Simulation summary

When the (110) facet of LaCN2F (space group P21/m, no. 11) (film thickness 9.4 Å) is calculated with DFT-PBEsol, the surface energy is 0.52 J/m².
We ran DFT (r2SCAN) on In2Ga2S5Se (space group C2, no. 5) and found that its lattice constant a is 11.19 Å, its lattice constant b is 6.435 Å and its lattice constant c is 6.922 Å.
When the (100) facet of V5Pd (space group C2/m, no. 12) (film thickness 13.3 Å) is calculated with DFT-PBEsol, the density of states within about 0.2 eV of the Fermi level is 1.058 states/eV per atom.
When the (10-10) surface of TaV2 (space group P63/mmc) (13.1 Å film) is calculated with hybrid DFT (HSE06), the calculated band gap is 0.00 eV. Experimentally, bulk TaV2 (C14, P63/mmc) has a band gap of 0 eV (a metal, no gap).